Simulation summary

1. zinc-blende AlAs (F-43m), Hf on Al's site, charge +1, no free-carrier scattering, 1e20 defects/cm³: HSE06 (partly with r2SCAN force constants) + T-matrix and Boltzmann transport (remark: the same calculation in r2SCAN missed its lab check on dopants that give free carriers; the defect's scattering is probably a little low) lattice thermal conductivity suppression (1 − κ$_L$/κ$_L$,0) at room temperature 72 %, increase in thermal resistivity at room temperature 26 m K/kW
2. zinc-blende InAs (F-43m), interstitial Cu, charge +1, no free-carrier scattering, 1e20 defects/cm³: PBEsol (partly with r2SCAN force constants) + T-matrix and Boltzmann transport (remark: the same calculation in r2SCAN missed its lab check on dopants that give free carriers; the defect's scattering is probably a little low; the host's gap nearly or wholly closes in this functional) lattice thermal conductivity suppression (1 − κ$_L$/κ$_L$,0) at room temperature 37 %, increase in thermal resistivity at room temperature 28 m K/kW
3. 3C-silicon carbide, scandium substituting for carbon, q = +1, Sc relaxed into a vacancy–Sc_i-like complex, phonon–electron scattering omitted, n$_{def}$ = 1 × 10^20 cm^-3: HSE06 (partly with r2SCAN force constants) + T-matrix and Boltzmann transport (remark: the same calculation in r2SCAN missed its lab check on dopants that give free carriers; the defect's scattering is probably a little low; may not be converged in the phonon mesh; from a small supercell, whose images affect the defect strongly) lattice thermal conductivity suppression (1 − κ$_L$/κ$_L$,0) at room temperature 63 %, increase in thermal resistivity at room temperature 3.2 m K/kW
4. bromellite (beryllium oxide), antimony substituting for beryllium, +1 charge state, 1 × 10²⁰ defects per cm³, excluding scattering by free carriers, isotropic average: HSE06 (partly with r2SCAN force constants) + T-matrix and Boltzmann transport (remark: the same calculation in r2SCAN missed its lab check on dopants that give free carriers; the defect's scattering is probably a little low) lattice thermal conductivity suppression (1 − κ$_L$/κ$_L$,0) at room temperature 70 %, increase in thermal resistivity at room temperature 6.1 m K/kW
5. GaAs (gallium arsenide), selenium substituting for arsenic, charge state +1, free-carrier scattering neglected, defect concentration 1 × 10²⁰ cm⁻³: r2SCAN + T-matrix and Boltzmann transport (remark: this method missed its lab check on dopants that give free carriers; the defect's scattering is probably a little low) lattice thermal conductivity suppression (1 − κ$_L$/κ$_L$,0) at room temperature 10 %, increase in thermal resistivity at room temperature 2.6 m K/kW
6. ZnO (zinc oxide), aluminum substituting for zinc, +1 charge state, 1 × 10²⁰ defects per cm³, excluding scattering by free carriers, isotropic average: r2SCAN + T-matrix and Boltzmann transport (remark: this method missed its lab check on dopants that give free carriers; the defect's scattering is probably a little low) lattice thermal conductivity suppression (1 − κ$_L$/κ$_L$,0) at room temperature 17 %, increase in thermal resistivity at room temperature 4.3 m K/kW
7. rutile tin dioxide, hafnium substituting for tin, direction-averaged, at a neutral defect density of 1e20 cm^-3: HSE06 (partly with r2SCAN force constants) + T-matrix and Boltzmann transport (remark: the same calculation in r2SCAN missed its lab check) lattice thermal conductivity suppression (1 − κ$_L$/κ$_L$,0) at room temperature 18 %, increase in thermal resistivity at room temperature 4.6 m K/kW
8. MgO (magnesium oxide), gadolinium substituting for magnesium, charge state +1, free-carrier scattering neglected, defect concentration 1 × 10²⁰ cm⁻³: PBEsol (partly with r2SCAN force constants) + T-matrix and Boltzmann transport (remark: the same calculation in r2SCAN missed its lab check on dopants that give free carriers; the defect's scattering is probably a little low) lattice thermal conductivity suppression (1 − κ$_L$/κ$_L$,0) at room temperature 34 %, increase in thermal resistivity at room temperature 9.5 m K/kW